First-principles data

monoclinic HfTi2VO8 (P2/m, #10), neutral native O interstitial (O_{i}), periodic cell with 24 atoms by WC → total magnetic moment per cell 2 Bohr magnetons, maximum spin magnetic moment on a single atom 0.932 Bohr magnetons
monoclinic SnSi3O8 (C2, #5), In substituting for Si (InSi) (site 1 of 2), sublattice concentration 1/6 by DFT-PBEsol → total magnetic moment per cell 1 Bohr magnetons, maximum spin magnetic moment on a single atom 0.134 Bohr magnetons
rhombohedral Ba2MgB6O12 (R-3, #148), Na substituting for Ba (NaBa), sublattice concentration 1/4 by WC → total magnetic moment per cell 1 Bohr magnetons, maximum spin magnetic moment on a single atom 0.189 Bohr magnetons
rhombohedral Sc2InAlO6 (R3, #146), neutral In vacancy (VIn), periodic cell with 40 atoms by DFT (r2SCAN) → total magnetic moment per cell 3 Bohr magnetons, maximum spin magnetic moment on a single atom 0.569 Bohr magnetons